Computed values

formula & symmetry & case & theory & remark & result & measured \\
\hline
ScIrSi$_{3}$ & I4mm & - & SCAN & - & electronic DOS in a window of about ±0.2 eV centered on the Fermi energy 0.278 states/eV per atom & - \\
fluorite CdF$_{2}$ & - & +1% biaxial strain in the (111) plane & AM05 & - & calculated band gap 2.82 eV & unstrained CdF2 (cubic fluorite, Fm-3m): band gap 8.0 eV \\
SnSi$_{3}$C$_{2}$Ge$_{2}$ & Pmm2 & - & DFT-LDA & - & electronic DOS in a window of about ±0.2 eV centered on the Fermi energy 0.233 states/eV per atom & - \\
CsCl-type CoAl & - & +4.5% uniaxial strain along [111] & DFT-LDA & without LO-TO splitting & ω$_{max}$(Γ) 354 1/cm & - \\
SrLa & R$\bar{3}$m & - & DFT-LDA & - & electronic DOS in a window of about ±0.2 eV centered on the Fermi energy 1.551 states/eV per atom; avg. Fermi velocity v$_{F}$ 2.705 10⁵ m/s; energy difference ΔE with respect to the Cmmm phase -30.71 meV/atom & - \\
SiO$_{2}$ & I4$_{1}$/amd & - & DFT (PBE) & doubtful: it includes the strain energy of another functional's geometry & formation energy -2.54 eV per atom & SiO2 (alpha, P3121): formation enthalpy -910.94 kJ/mol, or -3.1471 eV/atom (298 K) \\
NbTe$_{2}$ & Pa$\bar{3}$ & - & DFT-LDA & doubtful: it includes the strain energy of another functional's geometry & total energy relative to the octahedrally coordinated 1T polytype 382.1 meV/atom & - \\
rock-salt SnTe & - & at 0.5 GPa & r2SCAN meta-GGA & doubtful: the gap is so narrow that the bands may be crossed or inverted & calculated E$_{g}$^dir 0.068 eV & SnTe (NaCl type, Fm-3m) at ambient pressure: band gap 0.18 eV (300 K) \\
ordered Sn$_{0.5}$Ge$_{0.5}$Se$_{2}$ & I$\bar{4}$ & +1.5% biaxial strain in the (001) plane, other dimensions held & DFT (PBE) & - & mean NN distance 2.430 Å; minimum distance from Sn to its nearest neighbors 2.591 Å; longest Sn bond length in the first coordination shell 2.591 Å & - \\
WMo$_{5}$C$_{6}$ & Amm2 & -1.5% uniaxial strain along [001] & DFT (PBEsol) & - & atomic volume 10.1 Å3/atom & - \\
rock-salt MgO & - & -0.75% uniaxial strain along [110] & PW91 & - & calculated band gap 4.56 eV & unstrained MgO (Fm-3m): band gap 7.8 eV (direct) \\
BiSbSe$_{3}$ & - & two-dimensional crystal & DFT (PBEsol) & - & calculated band gap 0.51 eV & - \\